Task: estimate the HSE06 hybrid DFT result for a random solid solution of Cu$_2$CdSnTe$_3$S [I$\bar{4}$2m].
Answer: calculated E$_{gap}$ 0.7 eV